Computed values

According to PET-OMat-S (machine-learned potential), an indium-for-gallium substitution (site 1 of 4) in Ga6P5Sb (space group Cm) (1 in every 18 substituted) has a substitution energy E_sub of 0.29 eV.
According to DFT (r2SCAN), a sodium-for-lithium substitution in K2LiSb (space group Cmcm) (1 in every 8 substituted) has a substitution energy E_sub of 0.44 eV.
At the DFT (PBEsol) level, Au substituting for Pt (4-fold site) in Ca2Pt3PdAl4 (space group P-4m2) (1 in 12) shows a substitution energy E_sub of 0.93 eV.
According to DFT (LDA), Zr substituting for Nb (site 2 of 2) in Ta2Nb3CN4 (space group P-6m2) (1 in 12) (remark: doubtful: it includes the strain energy of another functional's geometry) has a substitution energy E_sub of -0.26 eV.
According to HSE06+D3(BJ), an antimony-for-tin substitution in Pt2S4Se2Sn (space group P3m1) (1 in every 4 substituted) (remark: doubtful: it includes the strain energy of another functional's geometry) has a substitution energy E_sub of 1.22 eV.
At the DFT (PBEsol) level, Pb substituting for Sb in Hf6IrSb2 (space group P31m) (1 in 6) shows a substitution energy E_sub of 1.38 eV.
At the hybrid DFT (HSE06) level, a bismuth-for-cadmium substitution in CdO (space group Fm-3m) (1 in every 16 substituted) shows a substitution energy E_sub of 1.11 eV.
At the DFT (PBEsol) level, a tin-for-phosphorus substitution in Ag5O4PSe (space group P4/nmm) (1 in every 4 substituted) shows a substitution energy E_sub of 5.02 eV.
According to DFT (PBEsol), a sulfur-for-oxygen substitution (site 3 of 4) in ordered CuIn0.75Ga0.25O2 (space group P2/m) (1 in every 16 substituted) has a substitution energy E_sub of 2.41 eV.
According to BEEF-vdW, a sulfur-for-nitrogen substitution (next to 4 Hf and 2 Zr) in ordered Hf0.2Zr0.6Ti0.2N (space group I4mm) (1 in every 25 substituted) has a substitution energy E_sub of 2.51 eV.
At the hybrid DFT (HSE06) level, Ga substituting for Si (site 3 of 5) in Sn6GeSi5 (space group Pm) (1 in 10) shows a substitution energy E_sub of -0.03 eV.
At the hybrid DFT (HSE06) level, a sulfur-for-oxygen substitution in KO2Tl (space group R-3m) (1 in every 26 substituted) shows a substitution energy E_sub of 1.51 eV.